DFT results

* MgAuP (P3m1, #156), neutral Mg_Au defect (3-fold site), 24-atom cell, μi = μi(pure element): PET-MAD-S 1.6 (machine-learned potential) formation energy -0.53 eV